With r²SCAN, we obtain for near-interfacial interstitial C in a stack of nitrided SiO2 on the polar faces of 4H-SiC (0.6 Å into the amorphous SiO2 from interface 2, the C face, (000-1), of 4H-SiC against nitrided SiO2, bonded to 1 N + 1 O + 1 Si at charge +2, bonded to 1 N + 1 O + 2 Si at charge -2) (remark: one site in one model; includes a wider rearrangement of the stack; the same calculation in HSE06 missed its lab check) a transition level above valence band of 4H-SiC (0/-1) of 2.48 eV.